{"formula": "La4O", "sg": "Pm-3m, No. 221", "xc": "DFT-r2SCAN", "formation energy [eV per atom]": -1.20}